r2SCAN on r2SCAN+rVV10 geometries run on bare Mo(110), C atom (bonded to H and 2 C, and to Mo of the surface; C-C 1.43 to 1.45 Å, C-surface Mo 2.20 Å; one of 2 alike) of intact adsorbed SiPh(OMe)3, coverage 0.65 per nm² finished: Bader atomic charge q(C) in the electronic ground state = -0.15 e, final-state Bader charge of C, including the core-hole charge = -1.27 e, gain in QTAIM electron population of the adsorbate due to the core hole (exaggerates the charge transfer) = 0.86